Simulation summary

- zinc-blende GaSb (F-43m, No. 216), biaxial ε_∥ = +3%, (110) plane: DFT (r2SCAN) strain energy per atom 18.11 meV/atom, average in-plane normal stress (+ tensile, − compressive) 3.180 GPa
- Si2CSn (Fmm2), -1.5% biaxial strain in the (010) plane: HISS strain energy per atom 7.660 meV/atom, average in-plane normal stress (+ tensile, − compressive) -4.317 GPa
- B2 CoAl (Pm-3m), +3% shear strain between [001] and [110]: PET-OMat-S (machine-learned potential) strain energy per atom 4.543 meV/atom, shear stress 4.197 GPa
- SnGe (Pmna), -1% uniaxial strain along [010]: hybrid DFT (HSE06) strain energy per atom 0.835 meV/atom, longitudinal stress in uniaxial tension (+) or compression (−) -0.985 GPa
- ZnHgS2 (zinc mercury sulfide) (Pmn21, No. 31), biaxial ε_∥ = +0.75%, (001) plane: DFT (PBEsol) strain energy per atom 0.793 meV/atom, average in-plane normal stress (+ tensile, − compressive) 0.753 GPa
- Mg2SiO4 (Fd-3m, No. 227), uniaxial strain ∥ [111]: -3%: PET-MAD-S 1.6 (machine-learned potential) strain energy per atom 8.802 meV/atom, longitudinal stress in uniaxial tension (+) or compression (−) -10.07 GPa
- 3C-SiC, under +2.25% shear between [110] and [001]: DFT (PBEsol) strain energy per atom 3.982 meV/atom, shear stress 5.484 GPa
- delafossite AgInO2 (R-3m, No. 166), uniaxial strain ∥ [11-20]: +2%: MACE-MPA-0 (machine-learned potential) strain energy per atom 1.994 meV/atom, longitudinal stress in uniaxial tension (+) or compression (−) 2.037 GPa
- hawleyite (CdS), under +3% shear between [110] and [001]: DFT (PBEsol) strain energy per atom 1.820 meV/atom, shear stress 0.783 GPa
- HfAuIn (F-43m), +1% biaxial strain in the (001) plane: DFT (r2SCAN) strain energy per atom 2.494 meV/atom, average in-plane normal stress (+ tensile, − compressive) 1.822 GPa
- Cd4SSe3 (R3m, No. 160), biaxial ε_∥ = +2%, (0001) plane: Stillinger-Weber (force field) strain energy per atom 7.754 meV/atom, average in-plane normal stress (+ tensile, − compressive) 2.247 GPa
- Mg4ZnS3Se2 (R3m, No. 160), biaxial ε_∥ = +0.5%, (0001) plane: DFT (PBEsol) strain energy per atom 0.369 meV/atom, average in-plane normal stress (+ tensile, − compressive) 0.507 GPa